At the r²SCAN+rVV10 level, Cs₄HTeCl in I4mm shows an effective mass of electrons in the (001) plane of 0.39 m_e and a c-axis electron effective mass of 0.69 m_e.

At the r²SCAN+U+rVV10 level, VTl₂Br₄ in Pbam shows a c-axis electron effective mass of 0.28 m_e, an effective electron mass in the a direction of 0.67 m_e and a me*[010] of 1.4 m_e.

At the r²SCAN+rVV10 level, C₂H₅CuINS in P31c shows an effective mass of electrons in the (001) plane of 0.95 m_e and a c-axis electron effective mass of 1.6 m_e.

At the r²SCAN level, Pb₄O₉P₂ in P2₁/c shows a me*[010] of 0.73 m_e, an electron effective mass at 7° from the normal to the bc plane of 0.82 m_e and a me* at 7° from c of 2.9 m_e.

At the r²SCAN level, EuAl₂O₇B₂ in R32 shows an effective mass of electrons in the (001) plane of 0.58 m_e and a c-axis electron effective mass of 0.51 m_e.

According to r²SCAN+rVV10, C₅H₇N₃O₂ in P-1 has an electron effective mass me* at 10° to [1−11] of 1.6 m_e, an electron effective mass me* at 26° to [10−1] of 5.6 m_e and an electron effective mass at 10° from the b axis of 7.2 m_e.

According to r²SCAN, Pu₃CrCs₂O₁₂ in R-3m has an effective mass of electrons in the (001) plane of 3.4 m_e and a c-axis electron effective mass of 4.0 m_e.

At the r²SCAN+rVV10 level, HfZnCl₆ in P-31c shows an effective mass of electrons in the (001) plane of 1.9 m_e and a c-axis electron effective mass of 9.6 m_e.

At the r²SCAN level, barium indate in Pmm2 shows an effective electron mass in the a direction of 0.27 m_e, a me*[010] of 0.28 m_e and a c-axis electron effective mass of 0.32 m_e.

At the r²SCAN+rVV10 level, Tl3AsS3 in R3m shows an effective mass of electrons in the (001) plane of 0.45 m_e and a c-axis electron effective mass of 0.39 m_e.

According to r²SCAN, Na3Tm3ZrS8 in R-3m has an effective mass of electrons in the (001) plane of 0.71 m_e and a c-axis electron effective mass of 1.7 m_e.

At the r²SCAN+U level, CaMnGe2O6 in C2/c shows a me* at 2° from c of 0.38 m_e, an electron effective mass at 2° from the normal to the bc plane of 0.40 m_e and a me*[010] of 0.43 m_e.

At the r²SCAN+U level, Co(VO)2(PO4)2·4H2O in P-1 shows an electron m* at 3° relative to the a–b plane normal of 19 m_e and an electron effective mass me* at 3° to [110] of 26 m_e.

According to r²SCAN, Ra2CaCu2HgO6 in P4/mmm has an effective mass of electrons in the (001) plane of 0.58 m_e and a c-axis electron effective mass of 48 m_e.

At the r²SCAN level, RbLuBeS3 in Cmcm shows an effective electron mass in the a direction of 0.30 m_e, a me*[010] of 1.2 m_e and a c-axis electron effective mass of 1.2 m_e.

According to r²SCAN+rVV10, Na3Ho2ScTe6 in C2/m has a me*[010] of 0.46 m_e, an electron effective mass me* at 4° from a of 0.49 m_e and an electron m* at 4° relative to the a–b plane normal of 0.82 m_e.

At the r²SCAN+rVV10 level, C₆H₄O₂NBr in P-1 shows an electron effective mass me* at 12° to [10−1] of 1.8 m_e, an electron effective mass me* at 9° to [1−11] of 4.6 m_e and an electron effective mass me* at 16° to [110] of 13 m_e.

At the r²SCAN+rVV10 level, C₇H₁₁N₃O₃ in P-1 shows an electron effective mass me* at 9° from a of 4.8 m_e and an electron effective mass me* at 23° to [110] of 32 m_e.

At the r²SCAN+rVV10 level, aluminum thiophosphate in I222 shows a c-axis electron effective mass of 0.68 m_e, a me*[010] of 0.98 m_e and an effective electron mass in the a direction of 2.7 m_e.

At the r²SCAN+rVV10 level, C₁₅H₁₃Br₂MnN₃ in P-1 shows an electron effective mass me* at 12° to [1−11] of 9.9 m_e and an electron effective mass me* at 17° to [111] of 18 m_e.

According to r²SCAN+rVV10, RbMg2Cl5 in Cmcm has an effective electron mass in the a direction of 0.40 m_e, a c-axis electron effective mass of 0.42 m_e and a me*[010] of 0.49 m_e.

According to r²SCAN+rVV10, Au₂CaGeSe₄ in I222 has a me*[010] of 0.35 m_e, an effective electron mass in the a direction of 0.43 m_e and a c-axis electron effective mass of 0.60 m_e.

At the r²SCAN level, CrPrO₄Cl in C2/m shows a me* at 16° from c of 2.1 m_e, an electron effective mass at 16° from the normal to the bc plane of 2.9 m_e and a me*[010] of 3.9 m_e.

At the r²SCAN+rVV10 level, RaPbCl4 in P4/mmm shows an effective mass of electrons in the (001) plane of 0.36 m_e and a c-axis electron effective mass of 1.0 m_e.

According to r²SCAN+U+rVV10, Fe₂LiI₂Br₆ in P-1 has a me*[010] of 0.57 m_e.

According to r²SCAN, LaBiO2Te in I4mm has an effective mass of electrons in the (001) plane of 0.16 m_e and a c-axis electron effective mass of 1.0 m_e.

According to r²SCAN+rVV10, C₁₀H₁₂CuN₆S₂ in P2₁/c has a conduction-band effective mass along the [10−1] axis of 8.0 m_e.

According to r²SCAN+rVV10, ThAg₂Rb₂S₄ in C2/m has a me*[010] of 0.60 m_e, a me* at 14° from c of 0.61 m_e and an electron effective mass at 14° from the normal to the bc plane of 1.9 m_e.

At the r²SCAN+U level, MoRb₂Cl₂F₄ in C2/m shows a me*[010] of 7.2 m_e.

According to r²SCAN+rVV10, C₂₀H₁₆N₂O₈ in P-1 has an electron effective mass at 17° from the b axis of 1.9 m_e and an electron effective mass at 20° from the normal to the bc plane of 3.0 m_e.

According to r²SCAN, K2ScSi4O10F in I4/m has an effective mass of electrons in the (001) plane of 0.55 m_e and a c-axis electron effective mass of 0.53 m_e.

According to r²SCAN+rVV10, LiCs₂GeBr₅ in Cmc2₁ has an effective electron mass in the a direction of 0.29 m_e and a c-axis electron effective mass of 2.7 m_e.